At the r²SCAN level, a Zn atom (bonded to 3 O; to 4 O without the defect; 1.77 Å from the defect) at an O vacancy (charge 0; the missing O was bonded to 1 In and 2 Zn; nearest metals Zn at 1.4 Å, In at 1.7 Å, Zn at 1.8 Å, In at 3.2 Å and Zn at 3.5 Å) in a-InGaZnO4 obtained at a quenching rate of 270 K ps⁻¹ (remark: such values missed their lab check; a learned potential made the glass; the structure isn't a minimum in HSE06) shows a quadrupole coupling C_Q of ⁶⁷Zn of -31.4 MHz and a field-gradient asymmetry η of 0.88.
According to LAK on r²SCAN geometries, a Zn atom (bonded to 4 O; 3.65 Å from the defect) at an O vacancy holding one H (charge -1; as H on metal; the missing O was bonded to 3 Ga; nearest metals Ga at 1.6 Å, Ga at 1.8 Å, Ga at 2.1 Å, Ga at 3.4 Å and Ga at 3.6 Å) in amorphous In-Ga-Zn oxide (In:Ga:Zn = 1:3:2) (remark: such values missed their lab check; a learned potential made the glass; metals trap two of the electrons, and in HSE06 such forms are almost never as stable as charge +1) has a quadrupole coupling C_Q of ⁶⁷Zn of 19.6 MHz.
At the HSE06 on r²SCAN geometries level, a Zn atom (neighbours O at 1.89, 1.90 and 2.33 Å; H at 1.66 Å; nearest metal Zn at 2.60 Å; 1.66 Å from the defect) at an O vacancy holding one H (charge -1; as H on metal; the missing O was bonded to 1 In and 3 Zn; nearest metals Zn at 1.9 Å, Zn at 2.0 Å, Zn at 2.1 Å, In at 2.1 Å and Zn at 3.0 Å) in amorphous In-Zn oxide (In:Zn = 1:3) (remark: such values missed their lab check; a learned potential made the glass; it may ionize in a larger cell; metals trap two of the electrons, and in HSE06 such forms are almost never as stable as charge +1) shows a quadrupole coupling C_Q of ⁶⁷Zn of 34.9 MHz and a field-gradient asymmetry η of 0.65.
According to r²SCAN, a Zn atom (bonded to 4 O; to 5 O without the defect; 2.88 Å from the defect) at an O vacancy holding one H (charge -1; as H on metal; the missing O was bonded to 2 Ga and 2 Zn; nearest metals Ga at 1.8 Å, Ga at 2.2 Å, Zn at 2.4 Å, Zn at 2.6 Å and Zn at 2.9 Å) in amorphous 1:3:6 indium-gallium-zinc oxide (remark: such values missed their lab check; a learned potential made the glass; metals trap two of the electrons, and in HSE06 such forms are almost never as stable as charge +1) has a quadrupole coupling C_Q of ⁶⁷Zn of 33.6 MHz and a field-gradient asymmetry η of 0.20.
At the HSE06 on r²SCAN geometries level, a Zn atom (bonded to 4 O; 3.45 Å from the defect) at an O vacancy holding one H (charge +1; as H on metal; the missing O was bonded to 2 Ga and 1 Zn; nearest metals Ga at 1.8 Å, Zn at 1.9 Å, Zn at 2.5 Å, Ga at 3.2 Å and Zn at 3.6 Å) in amorphous gallium zinc oxide with an atomic Ga:Zn ratio of 1:2 (remark: such values missed their lab check; a learned potential made the glass; includes a lasting rearrangement of the glass) shows a quadrupole coupling C_Q of ⁶⁷Zn of -18.3 MHz.